Calculated properties

1. HfZrO₄ (Pc), Ga_{Hf}-W_{Hf} pair, polar orthorhombic phase, Hf and Zr in alternate (001) planes, charge 0, spin 1/2, about C1 symmetry, nucleus: Zr with 7 O at 2.02 to 2.32 Å, 3.46 Å from the atom with the most spin: DD-PBE0 on HSE06 geometries (remark: hardly checked against measurements for such a metal; the isotropic part lacks core polarization) axial ⁹¹Zr hyperfine coupling b (A∥ = a + 2b) 0.45 MHz
2. monoclinic ZrO₂, C_{O}-Ti_{Zr} pair, charge +1, spin 1/2, on the O site with 3 Zr at a mean 2.09 Å, about C1 symmetry, nucleus: Zr with 6 O at 2.04 to 2.28 Å and 1 C at 2.69 Å, 2.69 Å from the atom with the most spin: DD-PBE0 on HSE06 geometries (remark: hardly checked against measurements for such a metal; this charge is never the stable one; the isotropic part lacks core polarization) axial ⁹¹Zr hyperfine coupling b (A∥ = a + 2b) -2.14 MHz